Calculated properties

rev-vdW-DF2 predicts that the Sn_Ge defect (site 1 of 2) in γ-germanium selenide in P6_3mc, no. 186 (on 1 of 16 sublattice sites) has a ΔE_sub of -0.17 eV. PET-OMat-S (machine-learned potential) predicts that the Ti_Nb defect (site 1 of 4) in Nb6WIr in Amm2, no. 38 (on 1 of 24 sublattice sites) has a ΔE_sub of 0.00 eV. PBEsol predicts that the Al_Zn defect (next to 4 Au, 4 Ir and 6 Zn) in Ir2AuZn3 in P4/mmm, no. 123 (on 1 of 12 sublattice sites) has a ΔE_sub of -1.27 eV. r2SCAN+D4 predicts that the Cu_Zn defect (next to 4 S) in Mg2Zn2S3Se in R3m, no. 160 (on 1 of 8 sublattice sites) has a ΔE_sub of 2.06 eV. BEEF-vdW predicts that the Be_Ir defect in rutile-type iridium oxide (on 1 of 8 sublattice sites) has a ΔE_sub of -2.49 eV. r2SCAN predicts that the N_O defect (site 1 of 3) in WPO5 in C2/c, no. 15 (on 1 of 20 sublattice sites) has a ΔE_sub of 2.38 eV. LDA predicts that the Au_Zn defect in SrIrZn2 in P6_3/mmc, no. 194 (on 1 of 16 sublattice sites) (remark: doubtful: it includes the strain energy of another functional's geometry) has a ΔE_sub of 0.18 eV. HSE06 predicts that Pb substituting for Sn in Ag3In4Sn in P3m1 (1 in 4) (remark: doubtful: it includes the strain energy of another functional's geometry) has a ΔE_sub of 0.02 eV.